Simulation summary

SrCaPt$_3$Zn (space group R3m), at 5 GPa
functional: r2SCAN meta-GGA
lowest ω$_{opt}$(Γ) (< 0 if imaginary): 77.36 cm^-1

HgP$_2$ (space group P6$_3$/mmc)
functional: HISS+SOC
remark: doubtful: it relaxed to a cell whose proportions differ from the given one's by over 8%
lowest ω$_{opt}$(Γ) (< 0 if imaginary): 10.75 cm^-1